Computed values

1. CsTlP2S6 in Imm2: PBEsol cell length a 7.071 Å, length of lattice vector b 9.068 Å, length of lattice vector c 8.360 Å, density ρ 3.665 g cm⁻³, mean NN distance 2.294 Å, shortest interatomic distance 1.983 Å
2. rutile-type silicon(IV) oxide(100) slab, film thickness 19.0 Å: SevenNet-l3i5 (machine-learned potential) surface energy γ 1.04 J/m2; vs measured: SiO2 (phase not stated): mean surface energy = 0.307 J/m² (silica)
3. C in Fd-3m, (111) surface, 18.5 Å film, hydrogen-capped: AM05 (remark: doubtful: it includes the strain energy of another functional's geometry) excess energy per unit surface area vs. the bulk and free H2 molecules -0.772 J/m2
4. rhombohedral perovskite cesium tribromogermanate(11-20) slab, film thickness 8.0 Å: PBE theoretical lowest direct bandgap 2.575 eV
5. rhombohedral SnHgSeTe in R3m, isolated sheet, 2-layer: PBE+D3(BJ) (remark: doubtful) electron work function 4.54 eV
6. rhombohedral ordered Zn0.5Cd0.5Ge0.5Si0.5O3 in R3, Ga atom occupying a Si lattice site, 1 out of 4: r2SCAN cell spin magnetic moment 1 μ_B, largest local magnetic moment (spin contribution) 0.087 μ_B
7. NaCl-type baria(001) slab, film thickness 11.2 Å: rigid-ion Morse (force field) surface energy γ 0.58 J/m2
8. Pt5NiSi3 in Amm2, (010) surface, 16.9 Å film: PBE theoretical band gap 0.00 eV
9. Ti3In, (0001)-oriented slab, ~7 Å thick, outermost In replaced by Hf: r2SCAN+rVV10 magnetic moment 0.58 Bohr magnetons per atom
10. cubic Fe3Sn(110) slab in Fm-3m, film thickness 6.3 Å: PBEsol magnetic moment 1.82 Bohr magnetons per atom
11. CoCu in P-6m2, (11-20) surface, 6.1 Å film: RPBE magnetic moment 0.84 Bohr magnetons per atom
12. tetragonal PbSnO2 in P4/nmm, isolated sheet, 1 layer thick: rev-vdW-DF2 (remark: doubtful) conduction band minimum below the vacuum level 2.11 eV